First-principles data

When CrPO2S2 in #65 is calculated with GGA-PBE, the density of states within about 0.2 eV of the Fermi energy is 0.317 states/eV per atom, the spin polarization near the Fermi level is 53.45 % and the maximum local spin moment is 2.938 μ_B.
We ran GGA-PBE on CuZr in #221 ((001) biaxial strain, ε = +1.5%) and found that its density of states within about 0.2 eV of the Fermi energy is 1.409 states/eV per atom, its average band velocity magnitude at E_F is 2.898 10⁵ m/s and its ΔE vs. the undeformed cell is 0.809 meV per atom.
We ran GGA-PBE on NbTiO4 in #65 and found that its density of states within about 0.2 eV of the Fermi energy is 0.598 states/eV per atom.
When Mn2As in P4/nmm (+1.2% uniaxial strain along [110]) is calculated with LDA, the density of states within about 0.2 eV of the Fermi energy is 0.535 states/eV per atom, the spin polarization near the Fermi level is -48.62 % and the maximum local spin moment is 3.136 μ_B. Experiment gives unstrained Mn2As (Cu2Sb (C38) type, P4/nmm) an ordered moment of 3.7 μB (for Mn, 298 K, A site, neutron diffraction).
When WN in P63mc (started as wurtzite) is calculated with GGA-PBE, the density of states within about 0.2 eV of the Fermi energy is 0.670 states/eV per atom and the average band velocity magnitude at E_F is 4.016 10⁵ m/s.
We ran LDA on Ti2Si in #166 and found that its density of states within about 0.2 eV of the Fermi energy is 0.547 states/eV per atom and its average band velocity magnitude at E_F is 2.115 10⁵ m/s.
We ran r²SCAN on TaMo2 in Fmmm (on the lattice of WMo2) and found that its density of states within about 0.2 eV of the Fermi energy is 0.478 states/eV per atom and its average band velocity magnitude at E_F is 8.017 10⁵ m/s.
When tetragonal BaFe2As2 in I4/mmm (-0.8% uniaxial strain along [001]) is calculated with r²SCAN+SOC, the density of states within about 0.2 eV of the Fermi energy is 0.571 states/eV per atom.
When Zr2Ca2Se3Te3 in #38 (at the lattice parameters of Pb2Zr2Se3Te3) is calculated with rev-vdW-DF2, the density of states within about 0.2 eV of the Fermi energy is 0.236 states/eV per atom.
We ran rSCAN on Sb2PAs in #115 and found that its density of states within about 0.2 eV of the Fermi energy is 0.389 states/eV per atom and its average band velocity magnitude at E_F is 7.552 10⁵ m/s.
When SnMgN2 in #187 is calculated with GGA-PBE (remark: doubtful), the density of states within about 0.2 eV of the Fermi energy is 0.047 states/eV per atom.
We ran GGA-PBEsol on PbMg2Si in #194 and found that its density of states within about 0.2 eV of the Fermi energy is 0.519 states/eV per atom.